Computed values

wurtzite Al0.67Sc0.33N(0001) film sandwiched between two Mo(110) electrodes under short-circuit boundary conditions, 8 cation planes thick, ordered alloy with zigzag chains of the rarer cation, bcc Mo strained to fit the film, abrupt single-domain model, polarized from bottom to top, with one N vacancy in the layer of cation plane 3 from the bottom, one per 83 Å², neutral cell, planes counted from the interface that the polarization points away from by r2SCAN+rVV10 (remark: not checked against measurements) → N(E_F) in cation plane 7 0.012 per eV per cation, N(E_F) in cation plane 8 0.056 per eV per cation
short-circuited W(110)/Pca2_1-Hf0.5Zr0.5O2(001)/W(110) heterostructure, 8 cation planes thick, ordered alloy, bcc W strained to fit the film, abrupt single-domain model, polarization counted from cubic fluorite, with Hf in place of all the outermost cations at its top interface, polarized away from the top interface, planes counted from the interface that the polarization points away from by r2SCAN+rVV10 (remark: not checked against measurements) → N(E_F) in cation plane 7 0.0079 per eV per cation, N(E_F) in cation plane 8 0.21 per eV per cation
wurtzite Zn0.67Mg0.33O(0001) film sandwiched between two Pd(111) electrodes under short-circuit boundary conditions, 8 cation planes thick, ordered alloy with zigzag chains of the rarer cation, fcc Pd strained to fit the film, abrupt single-domain model, planes counted from the interface that the polarization points away from by r2SCAN+rVV10 (remark: not checked against measurements) → N(E_F) in cation plane 7 0.0082 per eV per cation, N(E_F) in cation plane 8 0.033 per eV per cation